Simulation summary

crystal, space group, system, theory, remark, surface energy σ [J/m²]
K2WSe4, "Pnma, no. 62", (111) face, r²SCAN+rVV10, -, 0.24
Y2Sc3Rh2, "C2/c, no. 15", (111) face, r²SCAN, perhaps lowered by a distortion, 1.20
Cr2AlC MAX phase, "P63/mmc, no. 194", (10-12) face, r²SCAN, -, 2.07
4H-BaMnO3, "P63/mmc, no. 194", (10-10) face, r²SCAN+U, -, 0.97